Simulation summary

* amorphous In-Ga mixed oxide with a molar In-to-Ga ratio of 1:2, Ga atom (bonded to 4 O; to 5 O without the defect; 2.53 Å from the defect) at an O vacancy holding two H (charge +2; as one H on metal and a hydroxyl; the missing O was bonded to 1 In and 2 Ga; nearest metals Ga at 1.9 Å, In at 2.2 Å, Ga at 2.5 Å, Ga at 2.8 Å and Ga at 3.6 Å): HSE06 on r²SCAN geometries (remark: such values missed their lab check; a learned potential made the glass) ⁷¹Ga NMR quadrupolar coupling parameter C_Q 32.0 MHz